Simulation summary

[HISS+SOC] MgCdSTe(11-20) surface in R3m, 6.5 Å thick film: ionization energy = 6.10 eV
[PBEsol] Hf2Fe3Sn in P63/mmc, neutral Fe vacancy defect (Vac_Fe), 36 atoms/cell (remark: doubtful): total spin magnetic moment of the cell = 21.15 μB